[r2SCAN with HSE06's opening] amorphous SiO2/largely crystalline HfO2 with an oxide layer of 75% Ac and 25% Eu (remark: a learned potential made the glass; 4f levels left out): theoretical slab band-gap energy = 4.951 eV